{"formula": "MgZnS2", "sg": "R3m", "xc": "DFT (PBEsol)", "remark": "without LO-TO splitting", "highest zone-center phonon frequency [cm⁻¹]": 362}
{"formula": "Ta-Nb compound TaNb2", "sg": "Cmmm", "xc": "BLYP", "remark": "doubtful: it includes the strain energy of another functional's geometry", "formation energy [eV per atom]": 0.02}